Computed values

Task: estimate the r²SCAN+rVV10//rev-vdW-DF2 result for the reaction C2* → 2 C* on Mo(110) precovered with 10.7 O per nm² (1.12 nm² cell) (remark: the same calculation in rev-vdW-DF2 missed its lab check on clean surfaces' barriers; the layer rearranges into a higher form than its reference, and a lower one may exist; the layer has a lower arrangement that the search missed).
Answer: forward activation barrier from the adsorbed reactant 0.84 eV

Task: estimate the RPBE//rev-vdW-DF2 result for the reaction Ru(dmbd)* → Ru* + dmbd* on Ru(10-15) (dmbd: 2,3-dimethylbutadiene).
Answer: forward activation barrier from the adsorbed reactant 0.38 eV

Task: estimate the rev-vdW-DF2 result for the reaction RhO(acac)* → RhO* + acac* on Rh(211) (acac: acetylacetonate) (remark: this method missed its lab check).
Answer: forward activation barrier from the adsorbed reactant 0.30 eV